Within DFT (LDA), In-substituted AlN in the layered hexagonal phase, kept flat, with In at 33.3% cation-site occupancy (on a wurtzite-phase (0001) template at 0% epitaxial strain, single quasirandom Al32In16N48 supercell) (remark: the same calculation in HSE06 missed its lab check) is found to have a theoretical E_gap (counting any defect levels) of 1.97 eV.
Within r2SCAN+rVV10, polar o-ZrO2 with 12.5% of the cations replaced by Ce ((001) film, εxx = εyy = 0%, single SQS cell (Zr28Ce4O64)) (remark: not checked against measurements) is found to have a theoretical E_gap (counting any defect levels) of 2.30 eV.
an antiparallel bilayer of HfSe2 in AbC AcB stacking (under a vertical pressure of 4 GPa, sites lettered from the bottom, anions in capitals) was studied in rev-vdW-DF2 with spin-orbit coupling (remark: not checked against measurements), where its theoretical E_gap equals 0.23 eV.
Within rev-vdW-DF2 with spin-orbit coupling, a 4-layer WSe2 slab with the stacking sequence AbA/BcB/CaC/BcB (stacking notation starts at the bottom, capitals mark anions) (remark: not checked against measurements) is found to have a theoretical E_gap of 0.94 eV.
Within HSE06 on r2SCAN+rVV10 geometries, O-deficient, La-doped monoclinic Hf0.5Zr0.5O2 (P21/c), 6.25% of cation sites holding La and 1.56% of O sites empty for charge neutrality (zero external stress, random alloy modelled by one Hf15Zr15La2O63 SQS) (remark: not checked against measurements) is found to have a theoretical E_gap (counting any defect levels) of 5.03 eV.
wurtzite Al0.67Sc0.33N with 2.08% Ca on the cation sublattice and 2.08% O on the anion sublattice (zero external stress, random alloy modelled by one Al31Sc16CaN47O SQS) was studied in DFT (LDA) (remark: the same calculation in HSE06 missed its lab check), where its theoretical E_gap (counting any defect levels) equals 3.19 eV.
tetragonal (P42/nmc) HfO2 with La on 6.25% of the cation sites and compensating vacancies on 1.56% of the O sites, with the dopants filling adjacent cation planes in turn, normal to the polar phase's c axis (stress-free, Hf30La2O63 cell) was studied in HSE06 on r2SCAN+rVV10 geometries (remark: not checked against measurements; the tetragonal cell is distorted, and is tetragonal only on average), where its theoretical E_gap (counting any defect levels) equals 5.85 eV.
monoclinic P21/c ZrO2 (on a (011) polar-phase template at -3% epitaxial strain, each phase in its own minimum-energy orientation) was studied in DFT-PBEsol (remark: not checked against measurements), where its theoretical E_gap equals 3.89 eV.
Within HSE06 on r2SCAN+rVV10 geometries, the antipolar Pbca phase of Hf0.5Zr0.5O2 with Ca substituted on 3.12% of the cation sites and 1.56% of the O sites vacant for charge compensation (epitaxial constraint: polar phase (111), biaxial strain -2%, orientation of lowest energy for this phase, 1 SQS, Zr16Hf15CaO63) (remark: not checked against measurements) is found to have a theoretical E_gap (counting any defect levels) of 5.47 eV.
Within HSE06 on r2SCAN+rVV10 geometries, polar o-ZrO2 (Pca21) with 12.5% Y on the cation sublattice in adjacent-site clusters and 3.12% compensating vacancies on the O sublattice (fully relaxed Zr28Y4O62 supercell) (remark: not checked against measurements; the polar phase is strongly distorted) is found to have a theoretical E_gap (counting any defect levels) of 5.37 eV.
w-AlN ((0001) film, +3% biaxial strain, lowest-barrier unconstrained switching path found, 48 f.u.) was studied in HSE06 on r2SCAN+rVV10 geometries, where its theoretical E_gap (at the transition state) equals 4.70 eV.
Within HSE06 on r2SCAN+rVV10 geometries, Pca2₁ Hf0.5Zr0.5O2 with 6.25% Cr on cation sites, compensated by vacancies on 1.56% of O sites (zero external stress, random alloy modelled by one Hf15Zr15Cr2O63 SQS) (remark: not checked against measurements) is found to have a theoretical E_gap (counting any defect levels) of 4.47 eV.
Within DFT-HSE06, ZrO2 in the tetragonal P42/nmc structure with Cr replacing 6.25% of the cations, charge-balanced by vacancies on 1.56% of the O sites (zero external stress, random alloy modelled by one Zr30Cr2O63 SQS) (remark: not checked against measurements; the tetragonal cell is distorted, and is tetragonal only on average) is found to have a theoretical E_gap (counting any defect levels) of 3.98 eV.
Within HSE06 on r2SCAN+rVV10 geometries, wurtzite Al0.75Sc0.25N with Y on 8.33% of the cation sites ((0001) film at +3% biaxial strain, one quasi-random Al32Sc12Y4N48 cell, uniform polarization reversal through the layered hexagonal structure) is found to have a theoretical E_gap (at the transition state) of 2.64 eV.
Within DFT-HSE06, monoclinic (P21/c) HfO2 with Sn on 6.25% of the cation sites and uncompensated vacancies on 3.12% of the O sites (stress-free, one quasi-random Hf30Sn2O62 cell) (remark: not checked against measurements) is found to have a theoretical E_gap (counting any defect levels) of 3.99 eV.
Within HSE06 on r2SCAN+rVV10 geometries, zincblende Al0.67Sc0.33N with 8.33% of the cations replaced by Be and 8.33% of the anions by O (zero external stress, random alloy modelled by one Al28Sc16Be4N44O4 SQS) (remark: this method missed its lab check) is found to have a theoretical E_gap (counting any defect levels) of 3.90 eV.